TlS (R-3m): calculated and measured properties

Band gap: calculated: HSE06 0.00 eV; r2SCAN+rVV10 0.00 eV; r2SCAN 0.00 eV | experiment: 1.0 eV (optical gap, TlS II, α-NaFeO2 type, 298 K, high-pressure phase retained at ambient pressure, uncertainty 0.1 eV, optical absorption)
Bulk modulus: calculated: r2SCAN+rVV10 49.7 GPa | experiment: 47.5 GPa (α-NaFeO2 type (TlS II), polycrystal, 298 K, high-pressure X-ray diffraction)